{"formula": "SiO2/PdSi(010) interface with a thin melt-quenched SiO2 layer on MnP-type PdSi", "case": "layer of 39 atoms per nm², mean of 2 samples, 137 Å² surface cell", "xc": "r²SCAN", "remark": "a learned potential made the layer", "d_Pd-O (mean, added atom–substrate bonds) [Å]": 2.38, "d_Pd-Si (mean, added atom–substrate bonds) [Å]": 2.41, "d_Si-O (mean, added atom–substrate bonds) [Å]": 1.65, "average Si-Si bond length between deposited atoms and substrate atoms [Å]": 2.40}